First-principles data

r2SCAN with a full core hole run on reduced-density amorphous InGaZnO₄ (ρ = 5.53 g cm⁻³), O atom (of a hydroxyl; neighbours Ga at 1.88 Å (which has 4 O), Zn at 2.09 Å (4 O), Zn at 2.12 Å (5 O); H at 0.976 Å; 0.98 Å from the defect) at interstitial H (charge +1; as a hydroxyl; nearest metals Ga at 2.3 Å, Zn at 2.6 Å, Zn at 2.7 Å, Ga at 2.9 Å and In at 3.1 Å), 1 eV broadening, energy scale calibrated to ZnO's measured peak (remark: such values missed their lab check; a learned potential made the glass) finished: O K-edge absorption onset at a cross section of 0.25 Mb = 534.49 eV, E_centroid (O K-edge XAS, 528–548 eV) = 539.31 eV, energy position E_max of the only O K-edge XAS maximum = 537.8 eV